Simulation summary

[HSE06, on the structure from r²SCAN+U] monoclinic KNa2CaFe2(PO4)3 in C2/c: optical permittivity ε_opt = 2.72
[r2SCAN] tetragonal NaBiSiS4 in P4/nnc: optical permittivity ε_opt = 5.31, frequency of the lowest-lying optic mode at the zone centre = 7 cm-1, highest Γ-point phonon frequency including LO–TO splitting = 538 cm-1, wavenumber of the lowest infrared-active vibration = 7 cm-1
[r2SCAN] monoclinic Zr2TeO6 in P21/c: optical permittivity ε_opt = 4.98
[r2SCAN] rhombohedral LiCuAl7O14H5 in R3m: optical permittivity ε_opt = 3.28, frequency of the lowest-lying optic mode at the zone centre = -109 cm-1, highest Γ-point phonon frequency including LO–TO splitting = 1984 cm-1
[r2SCAN] rhombohedral Li2Ca3Ge2Te4Se2 in R-3m: optical permittivity ε_opt = 9.28
[r²SCANh] rhombohedral BaPbTi2O6 in R3m: optical permittivity ε_opt = 5.61, frequency of the lowest-lying optic mode at the zone centre = 47 cm-1, highest Γ-point phonon frequency including LO–TO splitting = 815 cm-1
[r2SCAN] Sc2(CN2)3 in R-3c: optical permittivity ε_opt = 4.32, wavenumber of the softest optical phonon = 74 cm-1, highest Γ-point phonon frequency including LO–TO splitting = 2279 cm-1, 1/ε∞ − 1/ε_0 = 0.142
[PBEsol] LiGaTi2O6 in Cm: optical permittivity ε_opt = 5.00, frequency of the lowest-lying optic mode at the zone centre = 106 cm-1, highest Γ-point phonon frequency including LO–TO splitting = 784 cm-1, static birefringence = 3.72, wavenumber of the lowest infrared-active vibration = 106 cm-1
[r2SCAN] tetragonal Be2Si2C3 in I-4m2: optical permittivity ε_opt = 6.84, frequency of the lowest-lying optic mode at the zone centre = 305 cm-1, highest Γ-point phonon frequency including LO–TO splitting = 975 cm-1, average frequency of the IR-active modes = 662 cm-1
[PBEsol+U] tetragonal CrTaO4 (chromium tantalate) in P-421m: optical permittivity ε_opt = 6.09, frequency of the lowest-lying optic mode at the zone centre = 133 cm-1, highest Γ-point phonon frequency including LO–TO splitting = 847 cm-1, wavenumber of the lowest infrared-active vibration = 133 cm-1, static birefringence = 0.9
[r2SCAN] orthorhombic Mg2GaAlO5 in Ima2: optical permittivity ε_opt = 3.25, frequency of the lowest-lying optic mode at the zone centre = -167 cm-1, highest Γ-point phonon frequency including LO–TO splitting = 822 cm-1
[HSE06] MgAl2Ti3O10 in Amm2: optical permittivity ε_opt = 3.94, frequency of the lowest-lying optic mode at the zone centre = 145 cm-1, highest Γ-point phonon frequency including LO–TO splitting = 955 cm-1, static birefringence = 2.26, wavenumber of the lowest infrared-active vibration = 145 cm-1
[r²SCAN0] cubic Ba2Si5O12 in P213: optical permittivity ε_opt = 2.96, frequency of the lowest-lying optic mode at the zone centre = 58 cm-1, highest Γ-point phonon frequency including LO–TO splitting = 1169 cm-1
[r2SCAN] monoclinic Sr2PaP3 in C2/m: optical permittivity ε_opt = 9.90
[r2SCAN] rhombohedral Ca2ScNbO6 in R3: optical permittivity ε_opt = 4.40, frequency of the lowest-lying optic mode at the zone centre = 160 cm-1, highest Γ-point phonon frequency including LO–TO splitting = 802 cm-1, average frequency of the IR-active modes = 234 cm-1
[r2SCAN] monoclinic HBO2 (metaboric acid) in C2: optical permittivity ε_opt = 2.72, frequency of the lowest-lying optic mode at the zone centre = 237 cm-1, highest Γ-point phonon frequency including LO–TO splitting = 3577 cm-1
[r2SCAN] zavaritskite (bismuth oxyfluoride): optical permittivity ε_opt = 4.59
[HSE06, on the structure from r²SCAN+U] rhombohedral LaFeF6 in R-3: optical permittivity ε_opt = 2.75
[HSE06] KCN3 in P1: optical permittivity ε_opt = 2.31, frequency of the lowest-lying optic mode at the zone centre = 55 cm-1, highest Γ-point phonon frequency including LO–TO splitting = 2269 cm-1
[r²SCANh] monoclinic BaTiOF4 in Cc: optical permittivity ε_opt = 2.72, frequency of the lowest-lying optic mode at the zone centre = -47 cm-1, highest Γ-point phonon frequency including LO–TO splitting = 923 cm-1
[HSE06, on the structure from r²SCAN+U] rhombohedral NiTiO3 (nickel titanate) in R3c: optical permittivity ε_opt = 5.23
[PBEsol+U] tetragonal Mg4FeO5 in I4/m: optical permittivity ε_opt = 3.71, wavenumber of the softest optical phonon = 208 cm-1, highest Γ-point phonon frequency including LO–TO splitting = 670 cm-1, 1/ε∞ − 1/ε_0 = 0.184
[r²SCANh] tetragonal Au4SiO8 in P-4m2: optical permittivity ε_opt = 5.36, frequency of the lowest-lying optic mode at the zone centre = 82 cm-1, highest Γ-point phonon frequency including LO–TO splitting = 930 cm-1
[HSE06] tetragonal lead titanate: optical permittivity ε_opt = 5.23, frequency of the lowest-lying optic mode at the zone centre = 100 cm-1, highest Γ-point phonon frequency including LO–TO splitting = 920 cm-1; vs experiment: electronic permittivity 6.25
[r²SCANh] trigonal PbCu2SiSe4 in P3121: optical permittivity ε_opt = 8.40, frequency of the lowest-lying optic mode at the zone centre = -15 cm-1, highest Γ-point phonon frequency including LO–TO splitting = 432 cm-1
[r2SCAN] Zn3SiO5 in P21: optical permittivity ε_opt = 3.20, frequency of the lowest-lying optic mode at the zone centre = 50 cm-1, highest Γ-point phonon frequency including LO–TO splitting = 1016 cm-1, average frequency of the IR-active modes = 286 cm-1
[r2SCAN] triclinic SnTa2MoSe3S3 in P-1: optical permittivity ε_opt = 13.76, wavenumber of the softest optical phonon = 32 cm-1, highest Γ-point phonon frequency including LO–TO splitting = 383 cm-1, refractive index for light polarised along the slowest principal axis = 3.91, average transverse effective charge of molybdenum = -3.13 e
[r²SCANh] cubic AlRe3O12 (aluminum perrhenate) in Ia-3: optical permittivity ε_opt = 2.37, frequency of the lowest-lying optic mode at the zone centre = -44 cm-1, highest Γ-point phonon frequency including LO–TO splitting = 1082 cm-1
[r2SCAN] monoclinic ScTaO4 (scandium tantalate) in P21/c: optical permittivity ε_opt = 4.85, frequency of the lowest-lying optic mode at the zone centre = 74 cm-1, highest Γ-point phonon frequency including LO–TO splitting = 865 cm-1, average frequency of the IR-active modes = 99 cm-1
[r²SCAN0] monoclinic Lu4Be3O9 in P21/c: optical permittivity ε_opt = 3.19, frequency of the lowest-lying optic mode at the zone centre = 26 cm-1, highest Γ-point phonon frequency including LO–TO splitting = 1182 cm-1
[HSE06, on the structure from r²SCAN+U] Mn6Ti5Ge7O30 in P-1: optical permittivity ε_opt = 4.04
[HSE06+D3] hexagonal BSF in P63mc: optical permittivity ε_opt = 3.77, frequency of the lowest-lying optic mode at the zone centre = 34 cm-1, highest Γ-point phonon frequency including LO–TO splitting = 1321 cm-1